Calculated properties

Crystal & Space group & Case & Theory & Remark & ¹⁷⁷Hf Fermi contact hyperfine interaction [MHz] & ¹⁷⁷Hf anisotropic hyperfine parameter b (A∥ = a + 2b) [MHz] \\
\hline
monoclinic HfO2 & P21/c & vanadium (V, which isn't a vacancy) on Hf's site, charge -1, spin 1, about C1 symmetry, nucleus: Hf with 7 O at 2.07 to 2.26 Å, 3.39 Å from the atom with the most spin, mean of 2 alike & HSE & hardly checked against measurements for such a metal; the isotropic part lacks core polarization & 3.41 & 0.17 \\